{"formula": "α-quartz SiO2(0001) with 9.7 geminal silanols per nm²", "case": "etch step (*O)SiF3 + COF2(g) → *OCOF + SiF4(g) (COF2 breaking the last Si-O back bond; once the site has reacted with 1 HF), 1.44 nm² cell", "xc": "r2SCAN+rVV10", "remark": "this method missed its lab check on barriers", "forward barrier from the adsorbed state [eV]": 2.68, "ΔE‡ measured from the separated reactants [eV]": 2.37, "backward activation energy Ea,b (adsorbed products as reference) [eV]": 2.61}
{"formula": "Si(111) whose top-layer Si atoms each carry one H", "case": "etch step (*Si)SiH(OH)2 + HF(g) + H2O(g) → *SiH + H2O(g) + SiHF(OH)2(g) (HF breaking the last Si-Si back bond, with H2O as the proton's relay), 1.15 nm² cell", "xc": "ωB97M-V//r2SCAN+rVV10", "remark": "r2SCAN+rVV10 missed its lab check on barriers; a lower path may exist", "activation energy Ea, referenced to the adsorbed state [eV]": 1.84, "energy of the TS referenced to the separated reactants [eV]": 0.88, "transition-state energy relative to the adsorbed products [eV]": 2.79}
{"formula": "β-Si3N4(0001) with 6.0 NH2 and 6.0 NH per nm²", "case": "reaction N-Hf(NMe2)3* + N2H4 → N-Hf(NMe2)2(NHNH2)* + HNMe2 (co-reactant's ligand exchange; following N-H* + Hf(NMe2)4 → N-Hf(NMe2)3* + HNMe2; the grafted Hf is bonded to one NH and one NH2 of the surface), 1.50 nm² cell", "xc": "RPBE//r2SCAN+rVV10", "remark": "r2SCAN+rVV10 missed its lab check on barriers; a higher saddle may lie on the way", "Ea (relative to the adsorbed state) [eV]": 1.42, "apparent barrier referenced to separated reactants [eV]": 1.16, "energy barrier of the reverse surface reaction, from adsorbed products [eV]": 1.07}
{"formula": "H-covered Si(001)-2×1, with its top layer of Ge", "case": "reaction H* + H* → H2(g) (recombinative desorption) with one atom from each of two neighbouring top atoms that aren't dimerised (GeH-H and GeH-H), 2.36 nm² cell", "xc": "HSE06-D3(BJ)//r2SCAN+rVV10", "remark": "r2SCAN+rVV10 missed its lab check on barriers; a lower path may exist", "activation energy [eV]": 2.19, "energy barrier of the reverse surface reaction, from adsorbed products [eV]": 2.27}